{"compound": "Ge(100)-(2×1) with 0.5 ML SH and 0.5 ML H (one of each on every dimer, SH all on one side of the row)", "system": "band of the S-H stretch of SH bonded to Ge and Hf (one mode per cell) at the reacting site after the step S-H* + HfCl4 → S-HfCl3* + HCl, lateral cell size 1.3 nm²", "method": "r2SCAN+rVV10", "remark": "not checked against measurements; the product may have lower forms", "infrared intensity (per cell, field normal to the surface) [km/mol]": 0.4}
{"compound": "amorphous SiO2 with 4.1 OH per nm²", "system": "band of the O-H stretch of weakly hydrogen-bonded OH bonded to Si (one mode per cell) at the reacting site before the step O-H* + (O)2Hf(C5H5)(NMe2)* → (O)3Hf(C5H5)* + HNMe2 (earlier: HfCp(NMe2)3 binds at O-H and loses NMe2 as HNMe2, then the grafted group loses NMe2 as HNMe2 to another O-H), 1.5 nm² cell", "method": "PBEsol", "remark": "not checked against measurements; one small patch, and a learned potential made the glass", "infrared intensity (per cell, field normal to the surface) [km/mol]": 0.0}
{"compound": "a-HfO2 terminated by OH at an areal density of 6.7 nm⁻²", "system": "band of the O-H stretch of hydrogen-bonded OH bonded to two Hf (one mode per cell) at the reacting site after the step O-H* + SiMe3(NMe2) → O-SiMe3* + HNMe2, lateral cell size 1.2 nm²", "method": "r2SCAN+rVV10", "remark": "not checked against measurements; one small patch, and a learned potential made the glass; the product may have lower forms", "infrared intensity (per cell, field normal to the surface) [km/mol]": 10}
{"compound": "clean TiN(100) slab", "system": "band of the antisymmetric Si-C stretch of CH3 bonded to Si (mixed with the rock of CH3 bonded to Si; N-Si stretch of Si bonded to three C and N; the higher in wavenumber of 2 such; one mode per cell) at the reacting site after the step SiMe3Cl → SiMe3* + Cl*, lateral cell size 1.2 nm²", "method": "PBEsol", "remark": "not checked against measurements; the product may have lower forms", "infrared intensity (per cell, field normal to the surface) [km/mol]": 1.7}